DFT results

According to r2SCAN, Ba2ZnN2 (I4/mmm, no. 139) has a theoretical least direct gap of 0.77 eV.
According to HSE06, CuHgBe2GaTe5 (C2221) has a theoretical least direct gap of 1.51 eV and a theoretical band gap with spin-orbit coupling of 1.19 eV.
According to r2SCAN+rVV10, KF·4H2O (P21/c, no. 14) has a theoretical least direct gap of 5.85 eV.
At the HSE06 level, Si4O7 (C2/c) shows a theoretical least direct gap of 7.10 eV.
At the HSE06 level, Sm2Zr2O7 (Fd-3m, no. 227) (remark: 4f levels left out) shows a theoretical least direct gap of 4.89 eV.
In the lab, Mg3Al2Si3O12 (Ia-3d) shows a band gap of 8.7 eV (pyrope, 300 K, normal-incidence specular reflectance). According to HSE06, Mg3Al2Si3O12 (Ia-3d, no. 230) has a theoretical least direct gap of 7.13 eV.
According to HSE06, Hg9Cd9Zn2Te4S16 (P2, no. 3) has a theoretical least direct gap of 1.07 eV and a theoretical band gap with spin-orbit coupling of 0.96 eV.
At the HSE06 level, La4Ni3O12 (R-3, no. 148) shows a theoretical least direct gap of 2.14 eV.